compound & space group & system & method & specific surface energy [J/m^2] \\
\hline
Ho2MgGe2 & P4/mbm & (100) surface, another cut & r2SCAN & 1.3 \\